Simulation summary

Ge(111), with one H on each top Ge atom, etch step (*Ge)SiHF2 + HF(g) → *GeH + SiHF3(g) (HF breaking the last Si-Ge back bond), 1.25 nm² cell by r2SCAN+rVV10 => Si-F distance at the transition state (a bond that the reaction forms) 1.91 Å, Ge-H distance at the transition state (a bond that the reaction forms) 1.83 Å, scissile F–H bond length in the transition structure 1.21 Å, scissile Si–Ge bond length in the transition structure 2.67 Å, lower bound on the imaginary frequency of the transition state 924 cm^-1
chlorine-terminated Ge(001)-2×1 surface, reaction C (second layer) + Ge (top layer) → C (top layer) + Ge (second layer) (direct exchange between the top two layers; the two bonded atoms swap places directly, with no adatom or vacancy to help), 2.56 nm² supercell by RPBE//r2SCAN+rVV10 (remark: not checked against measurements) => forward activation energy 2.56 eV, reverse barrier 2.00 eV